First-principles data

Ni<sub>2</sub>PdZn<sub>4</sub> [I4/mmm]
functional: r2SCAN meta-GGA
reflectivity (450 nm): 47 %
reflectivity (550 nm): 58 %
reflectivity (633 nm): 66 %
reflectivity (650 nm): 66 %

LaMnSi<sub>2</sub> [Cmcm]
functional: r2SCAN meta-GGA
reflectivity (450 nm): 49 %
reflectivity (550 nm): 51 %
reflectivity (633 nm): 52 %
reflectivity (650 nm): 52 %

La2Ge2Bi [Cmmm]
functional: r²SCAN+rVV10
reflectivity (450 nm): 49 %
reflectivity (550 nm): 51 %
reflectivity (633 nm): 52 %
reflectivity (650 nm): 52 %

Pd<sub>6</sub>Ga<sub>2</sub>B [Fm-3m]
functional: r2SCAN meta-GGA
reflectivity (450 nm): 54 %
reflectivity (550 nm): 67 %
reflectivity (633 nm): 70 %
reflectivity (650 nm): 69 %

Nb12RhPt3 [Pmmm]
functional: r2SCAN meta-GGA
reflectivity (450 nm): 66 %
reflectivity (550 nm): 66 %
reflectivity (633 nm): 65 %
reflectivity (650 nm): 66 %

Sr<sub>3</sub>In<sub>8</sub> [Immm]
functional: r2SCAN meta-GGA
reflectivity (450 nm): 55 %
reflectivity (550 nm): 55 %
reflectivity (633 nm): 57 %
reflectivity (650 nm): 58 %

Zn<sub>12</sub>InGa<sub>7</sub> [R-3m]
functional: r2SCAN meta-GGA
reflectivity (450 nm): 88 %
reflectivity (550 nm): 88 %
reflectivity (633 nm): 87 %
reflectivity (650 nm): 87 %

Hf<sub>6</sub>NiSn<sub>2</sub> [P-62m]
functional: r2SCAN meta-GGA
reflectivity (450 nm): 45 %
reflectivity (550 nm): 50 %
reflectivity (633 nm): 53 %
reflectivity (650 nm): 54 %